| crystal | method | remark | result |
|---|---|---|---|
| P4/ncc Sr3SiO5(110) on R3m MoS2(0001) | r2SCAN+rVV10 with HSE06 band edges | - | hole barrier from the film into the substrate 0.09 eV; electron barrier from the substrate into the film 4.30 eV |
| cubic Nb3Pt(111) deposited on rhombohedral yttrium oxyfluoride (0001) | r2SCAN+rVV10 | this method failed a lab check: work of separation | separation work 1.05 J m⁻² |
| cubic Laves phase NdMg2(100) deposited on tetragonal TiAlN2(001) [rock salt (100)] | r2SCAN+rVV10 | - | separation work 1.50 J m⁻²; shortest interfacial contact distance 2.56 angstrom; work function of the film minus that of the substrate 1.47 eV |
| Rh3Hf on a-Al2O3 | r2SCAN meta-GGA | a learned potential made the glass; this method failed a lab check: effective work function on HfO₂ | Φ_m,eff 4.355 eV |
| CoSi on AlN(000-1) | r2SCAN with HSE06 band edges | this method failed its lab check | n-type SBH 0.97 eV; p-type SBH 4.64 eV |
| orthorhombic silver selenate (011) deposited on cubic indium phosphide (110) | r2SCAN+rVV10 with HSE06 band edges | - | hole barrier from the film into the substrate -1.46 eV; electron barrier from the substrate into the film -0.81 eV |
| rhombohedral MgPSe3(0001) deposited on orthorhombic calcium metaborate (001) | r2SCAN+rVV10 | - | separation work 0.22 J m⁻²; shortest interfacial contact distance 3.16 angstrom; interfacial dipole shift -0.10 eV |
| cubic antiperovskite Sr3BiN(100) deposited on tetragonal strontium molybdate (001) | r2SCAN+rVV10 with HSE06 band edges | - | hole barrier from the film into the substrate 4.69 eV; electron barrier from the substrate into the film 0.23 eV |
| amorphous B0.6Dy0.4O0.91N0.39 on 4H-SiC | dielectric-dependent PBE0 | a learned potential made the glass; 4f levels left out | theoretical forbidden gap width of the dielectric 5.901 eV |
| lanthanum oxybromide (001)–CuPd(110) interface | r2SCAN+rVV10 with HSE06 band edges | - | n-type SBH 1.64 eV |
| gadolinium/InGaP2(110) | r2SCAN with HSE06 band edges | this method failed a lab check: a barrier's change between two contacts on one III–V crystal; this method failed a lab check: a barrier's change between two nitrides or other such compounds on Si or Ge; 4f levels left out | n-type SBH 0.84 eV; p-type SBH 0.89 eV |
| Ca0.5Pb0.5Zr0.75Ti0.25O3/Ba0.5Pb0.5SnO3 on PbHf0.75Sn0.25O3(001) | a dielectric-dependent hybrid+SOC | this method failed a lab check: barrier for electrons | electron barrier from the first layer into the second layer -1.287 eV |